- 2H-MoSe₂ (P63/mmc) containing 2.0×10²¹ cm⁻³ substitutional Te_Se defects (6.25% of Se sites), neutral dopants periodically arranged in the layered bulk, cell fixed to the undoped r2SCAN+rVV10 one, spin-orbit interaction omitted: TASK on r²SCAN+rVV10 geometries (remark: not checked against measurements) undoped-host energy of the conduction valley 0.25 of the way from K toward H, measured from the CBM 0.032 eV, change on doping in the energy of the conduction valley at 0.25 of the way from K to H relative to the band edge 0.086 eV, energy separation of the K valence valley below the VBM in the pristine host 0.330 eV, shift on doping of the K hole-valley depth below the valence band maximum -0.019 eV
- 2H-WSe₂:V (P63/mmc, [V] = 6.7×10²⁰ cm⁻³, 4.17% of W sites), neutral dopants periodically arranged in the layered bulk, cell fixed to the undoped r2SCAN+rVV10 one, spin-orbit interaction omitted: LAK on r²SCAN+rVV10 geometries (remark: not checked against measurements) undoped-host energy of the conduction valley 0.25 of the way from K toward H, measured from the CBM 0.262 eV, change on doping in the energy of the conduction valley at 0.25 of the way from K to H relative to the band edge -0.030 eV, energy separation of the K valence valley below the VBM in the pristine host 0.222 eV, shift on doping of the K hole-valley depth below the valence band maximum -0.036 eV